DFT results

Ag2TeSeS2 (#9); r²SCAN+rVV10; rms displacement at 298 K (Ag, a): 0.190 Å; rms displacement at 298 K (Ag, b): 0.187 Å; rms displacement at 298 K (Ag, c): 0.210 Å; rms displacement at 298 K (Te, a): 0.131 Å; rms displacement at 298 K (Te, b): 0.121 Å; rms displacement at 298 K (Te, c): 0.137 Å
AlGaSr2Se5 (#36); r²SCAN+rVV10; rms displacement at 298 K (Sr, a): 0.090 Å; rms displacement at 298 K (Sr, b): 0.118 Å; rms displacement at 298 K (Sr, c): 0.118 Å; rms displacement at 298 K (Ga, a): 0.093 Å; rms displacement at 298 K (Ga, b): 0.107 Å; rms displacement at 298 K (Ga, c): 0.097 Å
AgBS2 (P21); r²SCAN; rms displacement at 298 K (S, a): 0.159 Å; rms displacement at 298 K (S, b): 0.144 Å; rms displacement at 298 K (S, c): 0.107 Å
KHTeOF4 (#4); r²SCAN; rms displacement at 298 K (F, a): 0.183 Å; rms displacement at 298 K (F, b): 0.212 Å; rms displacement at 298 K (F, c): 0.189 Å
Mn2VO3(PO4) (Cm); r²SCAN+U; rms displacement at 298 K (Mn, a): 0.086 Å; rms displacement at 298 K (Mn, b): 0.080 Å; rms displacement at 298 K (Mn, c): 0.092 Å; rms displacement at 298 K (V, a): 0.089 Å; rms displacement at 298 K (V, b): 0.074 Å; rms displacement at 298 K (V, c): 0.066 Å
NiKIO6 (#149); r²SCAN; rms displacement at 298 K (K, c): 0.102 Å; rms displacement at 298 K (K, perpendicular to c): 0.135 Å; rms displacement at 298 K (Ni, c): 0.087 Å; rms displacement at 298 K (Ni, perpendicular to c): 0.062 Å; rms displacement at 298 K (I, c): 0.084 Å; rms displacement at 298 K (I, perpendicular to c): 0.061 Å
AlGaP2 (#115); r²SCAN; rms displacement at 298 K (Ga, c): 0.084 Å; rms displacement at 298 K (Ga, perpendicular to c): 0.083 Å; rms displacement at 298 K (Al, c): 0.082 Å; rms displacement at 298 K (Al, perpendicular to c): 0.083 Å; rms displacement at 298 K (P, c): 0.078 Å; rms displacement at 298 K (P, perpendicular to c): 0.078 Å
CdZn2O3 (Cc); r²SCAN; rms displacement at 298 K (Cd, a): 0.106 Å; rms displacement at 298 K (Cd, b): 0.102 Å; rms displacement at 298 K (Cd, c): 0.110 Å; rms displacement at 298 K (Zn, a): 0.094 Å; rms displacement at 298 K (Zn, b): 0.092 Å; rms displacement at 298 K (Zn, c): 0.094 Å
Ag2Ga2Te3Se (C2); r²SCAN+rVV10; rms displacement at 298 K (Te, a): 0.133 Å; rms displacement at 298 K (Te, b): 0.123 Å; rms displacement at 298 K (Te, c): 0.120 Å; rms displacement at 298 K (Se, a): 0.114 Å; rms displacement at 298 K (Se, b): 0.120 Å; rms displacement at 298 K (Se, c): 0.124 Å
HgCu2SiSeS3 (#8); r²SCAN; rms displacement at 298 K (S, a): 0.097 Å; rms displacement at 298 K (S, b): 0.098 Å; rms displacement at 298 K (S, c): 0.094 Å
FeP3O11 (#15); r²SCAN+U; rms displacement at 298 K (O, a): 0.119 Å; rms displacement at 298 K (O, b): 0.119 Å; rms displacement at 298 K (O, c): 0.130 Å
MgS (#186); r²SCAN; rms displacement at 298 K (Mg, c): 0.113 Å; rms displacement at 298 K (Mg, perpendicular to c): 0.110 Å; rms displacement at 298 K (S, c): 0.106 Å; rms displacement at 298 K (S, perpendicular to c): 0.105 Å
Mg5Te4S (#119); r²SCAN+rVV10; rms displacement at 298 K (Mg, c): 0.148 Å; rms displacement at 298 K (Mg, perpendicular to c): 0.137 Å; rms displacement at 298 K (Te, c): 0.138 Å; rms displacement at 298 K (Te, perpendicular to c): 0.130 Å; rms displacement at 298 K (S, c): 0.137 Å; rms displacement at 298 K (S, perpendicular to c): 0.114 Å
VRbP2S7 (#5); r²SCAN+rVV10; rms displacement at 298 K (Rb, a): 0.172 Å; rms displacement at 298 K (Rb, b): 0.261 Å; rms displacement at 298 K (Rb, c): 0.157 Å; rms displacement at 298 K (V, a): 0.105 Å; rms displacement at 298 K (V, b): 0.109 Å; rms displacement at 298 K (V, c): 0.130 Å
HgO (P3221); r²SCAN+rVV10; rms displacement at 298 K (Hg, c): 0.129 Å; rms displacement at 298 K (Hg, perpendicular to c): 0.126 Å; rms displacement at 298 K (O, c): 0.143 Å; rms displacement at 298 K (O, perpendicular to c): 0.144 Å
LiSbS2 (C2/c); r²SCAN; rms displacement at 298 K (S, a): 0.159 Å; rms displacement at 298 K (S, b): 0.165 Å; rms displacement at 298 K (S, c): 0.131 Å
Y2MnO4(AsO4) (I-4m2); r²SCAN+U; rms displacement at 298 K (O, c): 0.078 Å; rms displacement at 298 K (O, perpendicular to c): 0.099 Å
Ga2TeSeS (Cc); r²SCAN+rVV10; rms displacement at 298 K (Se, a): 0.140 Å; rms displacement at 298 K (Se, b): 0.129 Å; rms displacement at 298 K (Se, c): 0.167 Å; rms displacement at 298 K (S, a): 0.102 Å; rms displacement at 298 K (S, b): 0.120 Å; rms displacement at 298 K (S, c): 0.097 Å
MgAgAsO4 (#82); r²SCAN; rms displacement at 298 K (O, c): 0.139 Å; rms displacement at 298 K (O, perpendicular to c): 0.118 Å
TiCr2O4 (#141); r²SCAN+U; rms displacement at 298 K (Cr, c): 0.125 Å; rms displacement at 298 K (Cr, perpendicular to c): 0.072 Å; rms displacement at 298 K (Ti, c): 0.106 Å; rms displacement at 298 K (Ti, perpendicular to c): 0.066 Å; rms displacement at 298 K (O, c): 0.140 Å; rms displacement at 298 K (O, perpendicular to c): 0.081 Å
AuGeSiP3 (Cm); r²SCAN; rms displacement at 298 K (Si, a): 0.080 Å; rms displacement at 298 K (Si, b): 0.086 Å; rms displacement at 298 K (Si, c): 0.083 Å; rms displacement at 298 K (P, a): 0.082 Å; rms displacement at 298 K (P, b): 0.093 Å; rms displacement at 298 K (P, c): 0.083 Å
Hg2MgTe3 (#9); r²SCAN+rVV10; rms displacement at 298 K (Te, a): 0.150 Å; rms displacement at 298 K (Te, b): 0.148 Å; rms displacement at 298 K (Te, c): 0.150 Å
2H-GaSb; r²SCAN+rVV10; rms displacement at 298 K (Ga, c): 0.107 Å; rms displacement at 298 K (Ga, perpendicular to c): 0.113 Å; rms displacement at 298 K (Sb, c): 0.098 Å; rms displacement at 298 K (Sb, perpendicular to c): 0.107 Å
Zn2LaPN4 (#121); r²SCAN; rms displacement at 298 K (N, c): 0.081 Å; rms displacement at 298 K (N, perpendicular to c): 0.066 Å